Formula & System & Method & Remark & NQCC C_Q for Ga-71 [MHz] & η (EFG) \\
\hline
low-density amorphous InGaZnO4 (4.75 g/cm³) & Ga atom (bonded to 5 O at 1.83 to 2.15 Å), defect-free quenched configuration #7 & r2SCAN & such values missed their lab check; a learned potential made the glass & 10.6 & 0.55 \\